* Mg$_3$SeTe$_2$ in Imm2: DFT-LDA lowest optical phonon at the zone centre (negative if imaginary) 49.66 cm⁻¹